PtSeTe (space group P21/m, #11), (010) facet, 3.9 Å thick by AM05 => workfunction 4.2 eV
Zn2Ge2SbAs3 (space group C2, #5) by MACE-MPA-0 (machine-learned potential) => K_0 59 GPa
MoSSe (space group R3m), sheet, 4 layers by MACE-MPA-0+D3(BJ) (machine-learned potential) => energy of cleavage 0.5 J m-2
Li4Cl3Br (space group Pm-3m, #221), Pb dopant on a Li site (next to 6 Cl), substitution level 1/32 by LDA => total spin moment m_s of the cell 1 μ_B, maximum local spin moment 0.197 μ_B
Mg2PdAu6 (space group C2/m), (010) surface, 7.9 Å film by r2SCAN => workfunction 4.4 eV
Hf2ZrNi4Si4 (space group C2/m, #12), neutral vacancy on the Hf sublattice, supercell size: 33 atoms by r2SCAN+rVV10 => DOS near E_F (about ±0.4 eV) 0.456 states/eV per atom
HfZrS2Se2 (space group C2/m, #12) by r2SCAN+D3(BJ) => m_e* 0.61 m_e
InPbClI2 (space group Cmcm) by PBEsol (remark: doubtful: it includes the strain energy of another functional's geometry) => formation energy per atom -0.8 eV atom⁻¹
stannite Cu2HgGeS4 (space group I-42m), Pd substituting for Cu, 1 in 8 by PBEsol => substitution energy E_sub 0.9 eV
Ta2RuSi2 (space group C2/m, #12), Cu dopant on a Ru site, substitution level 1/6 by MS-PBEl (remark: doubtful: it includes the strain energy of another functional's geometry) => substitution energy E_sub 2.4 eV
L12 Ni3Ge (space group Pm-3m) by PBEsol => volume 11 Å³ per atom
SrCu3 (space group C2/m, #12) by r2SCAN => DOS near E_F (about ±0.4 eV) 0.430 states/eV per atom